First-principles data

Ta$_{3}$MoAu$_{2}$ intermetallic (No. 38)
functional: r2SCAN
remark: doubtful: the cell and its end members may not have kept one structure
ΔH$_{mix}$ relative to Ta$_{2}$Au (Fmmm) and Mo$_{2}$Au (Fmmm): -39.71 meV/atom

TaMo3Au2 (Amm2)
functional: PBEsol
remark: doubtful: the cell and its end members may not have kept one structure
ΔH$_{mix}$ relative to Ta$_{2}$Au (Fmmm) and Mo$_{2}$Au (Fmmm): -38.56 meV/atom